r²SCAN+U shifted to the HSE06 gap gives CrSn(PO4)2 in P21/m a calculated onset energy in excess of the band gap Eg of 0.52 eV, an E_onset (direct absorption, α = 10/μm) of 6.37 eV, a direct contribution to the absorption coefficient at 589 nm of 0.42 per μm and an ideal PCE at 0.5 μm absorber thickness (direct transitions only) of 13.7 %.
r2SCAN gives Y₃Co₂Pd in P4/mmm a Co-site Vzz of 0.71 ×10²¹ V/m², a (Vxx − Vyy)/Vzz at the Co site of 0.00, a Co NQCC (absolute value) of 7.23 MHz, a highest zero-field quadrupole resonance frequency of the Co nuclei of 1.55 MHz, a Pd-site Vzz of -4.40 ×10²¹ V/m² and a (Vxx − Vyy)/Vzz at the Pd site of 0.00.
r²SCAN+rVV10 predicts that Ca₃MgP in P2₁/m (remark: metallic, and in good metals electrons carry most of the heat) has a Pugh's ratio B/G of 1.64, a longitudinal acoustic velocity of 5.49 km/s, a sound velocity vT (shear mode) of 3.18 km/s, an average speed of sound of 3.53 km/s, a Debye temperature (ΘD) of 338 K and a minimum phonon thermal conductivity of 0.68 W/(m K).
r2SCAN gives Fe₂NiCuN in P4/mmm a ρλ along the worst axis of 14.4 ×10⁻¹⁶ Ω m² and a transport spin polarization Pt of 16 %.